formula; symmetry; case; functional; remark; result
YBi₂O₄Cl; P4/mmm; +2.25% [001] uniaxial strain; PBEsol; doubtful; hole eff. mass (directional harmonic avg.) 0.878 m₀
PbGe₅; C2/m; +3% [100] uniaxial strain; WC; doubtful; strain energy per atom 5.721 meV atom⁻¹
IrCoNiSi₆; Imm2; -; SevenNet-l3i5 (machine-learned potential); -; ΔE_f -0.5 eV/atom
Al₄InN₅; R3̄m; -; r²SCAN; -; atomic volume 9 Å³ per atom